DFT results

Zn₂Be₂MgS₅ (R3m, No. 160), (112̄0) surface, thickness t = 7.3 Å
functional: N12-SX
remark: doubtful: it includes the strain energy of another functional's geometry
surface energy: 0.4 J/m2

Al₂Nb₃ (P4/mbm, No. 127), (100) surface, thickness t = 13.9 Å
functional: HSE06
remark: doubtful: it includes the strain energy of another functional's geometry
surface energy: 2.8 J/m2

PdRh₂ (I4/mmm, No. 139), (100) surface, thickness t = 6.7 Å
functional: r2SCAN+SOC
surface energy: 2.3 J/m2

Co₅Zr₄Sc (P4/mmm, No. 123), (101) surface, thickness t = 9.2 Å
functional: MACE-MPA-0 (machine-learned potential)
surface energy: 2.0 J/m2

Zn₂LaSrSi₂ (P3̄m1, No. 164), (112̄0) surface, thickness t = 4.2 Å
functional: PBEsol
surface energy: 1.2 J/m2

GaZnFe₄ (C2/m, No. 12), (010) surface, thickness t = 8.1 Å
functional: optB88-vdW
remark: doubtful: it includes the strain energy of another functional's geometry
surface energy: 2.3 J/m2

K2HSBr (P21/m), (010) surface, 7.2 Å film
functional: r²SCAN
surface energy: 0.3 J/m2

FeSc₃C₄ (Immm, No. 71), (100) surface, thickness t = 5.0 Å
functional: r²SCAN
surface energy: 2.3 J/m2

AlSc₄Mg₃ (P4/mmm, No. 123), (110) surface, thickness t = 9.9 Å
functional: PET-MAD-S 1.6 (machine-learned potential)
surface energy: 1.2 J/m2

Y₄SiSe₃ (I4/mmm, No. 139), (100) surface, thickness t = 14.3 Å
functional: MACE-MPA-0 (machine-learned potential)
surface energy: 0.6 J/m2

Ni₅Pt₃ (P4/mmm, No. 123), (110) surface, thickness t = 9.4 Å
functional: PBEsol
surface energy: 2.4 J/m2

InPd₄Pt₂ (C2/m, No. 12), (100) surface, thickness t = 8.6 Å
functional: WC
remark: doubtful: it includes the strain energy of another functional's geometry
surface energy: 2.2 J/m2

Pb₂Mg₂Se₃Te (P1, No. 1), (010) surface, thickness t = 8.3 Å
functional: r²SCAN
surface energy: 0.3 J/m2

ordered AlP₀.₅Sb₀.₅ (Pmc2₁, No. 26), (110) surface, thickness t = 10.6 Å
functional: r²SCAN
surface energy: 0.6 J/m2

AgLa₃Mg₂ (P4/mmm, No. 123), (110) surface, thickness t = 11.0 Å
functional: HSEsol
remark: doubtful: it includes the strain energy of another functional's geometry
surface energy: 0.9 J/m2

HfTi4C2N3 (C2/m), (001) surface, 4.8 Å film
functional: r²SCAN
surface energy: 2.7 J/m2